Computed values

With r²SCAN, we obtain for Ti2V2C3 [C2/m] a mean interatomic distance between carbon and its 6 nearest neighbouring atoms of 2.091 angstrom.